{"formula": "Hf₂TiNbTe₂", "sg": "P4mm", "xc": "a learned potential, on a structure that the potential relaxed and DFT didn't", "volume by a learned potential, on a structure that it relaxed and DFT didn't [Å³ per atom]": 22.74, "formation energy by a learned potential, on a structure that it relaxed and DFT didn't [eV per atom]": -0.542, "energy above rivals by a learned potential, on a structure that it relaxed and DFT didn't [meV per atom]": 58}
{"formula": "NiBeB", "sg": "Cmcm", "xc": "a learned potential, on a structure that the potential relaxed and DFT didn't", "volume by a learned potential, on a structure that it relaxed and DFT didn't [Å³ per atom]": 8.04, "formation energy by a learned potential, on a structure that it relaxed and DFT didn't [eV per atom]": -0.145, "energy above rivals by a learned potential, on a structure that it relaxed and DFT didn't [meV per atom]": 172}